Computed values

formula; symmetry; method; resistivity's change with a tenth of the assumed scattering rate [%]; paramagnet's power factor at 600 K by DMFT [μW/(cm K²)]; paramagnet's electronic thermal conductivity at 600 K by DMFT [W/(m K)]
orthorhombic Mn3Pt5; Cmmm, #65; r2SCAN+DMFT at 600 K with a fixed double counting; 23; 2.7; 18.6